Calculated properties

crystal; symmetry; functional; rms electron velocity at the Fermi level [10⁵ m/s]
potassium silver bismuth oxide (KAg6BiO8); Pm-3; r2SCAN; 3.20